Computed values

formula & symmetry & system & method & result & measured \\
\hline
Ga2Al3N4P & I-4m2 & As substituting for N (next to 4 Al), 12.5% As & HSE06 hybrid DFT & theoretical widest band gap in the vicinity of the Fermi level 0.382 eV; theoretical ε(lowest unoccupied) − ε(highest occupied) 0.382 eV & - \\
Cu₂MnZrS₄ & No. 42 & Mg dopant on a Cu site, 1 of 8 replaced & HSE06 hybrid DFT & theoretical widest band gap in the vicinity of the Fermi level 1.284 eV; theoretical ε(lowest unoccupied) − ε(highest occupied) 0.883 eV; M_tot per cell 1 μ_B; maximum atom-resolved spin moment 4.447 μ_B & - \\
bridgmanite (MgSiO3) & Pnma & S substituting for O (4-fold site), 1 in 24 & HSE06 hybrid DFT & theoretical widest band gap in the vicinity of the Fermi level 6.010 eV; theoretical ε(lowest unoccupied) − ε(highest occupied) 6.010 eV & undoped MgSiO3 (enstatite, Pbca): band gap 8.8 eV (300 K, normal-incidence specular reflectance) \\
Ba₂SrAl₂As₄ & No. 2 & neutral vacant Al site, supercell of 36 atoms & HSE06 hybrid DFT & theoretical widest band gap in the vicinity of the Fermi level 0.983 eV; theoretical ε(lowest unoccupied) − ε(highest occupied) 0.000 eV & - \\